DFT results

substitutional Al on Ru sites at the Σ27 (1 -4 1)/(-11 -4 5) asymmetric grain boundary (35.4°) of CsCl-type RuAl (lowest-energy configuration found, 7.06 antisites/nm²) was studied in RPBE (remark: not checked against measurements; a lower structure may exist; may depend on the cell's size), where its segregation energy from a substitutional site in bulk RuAl (negative if bound) (mean per antisite atom) equals -0.79 eV.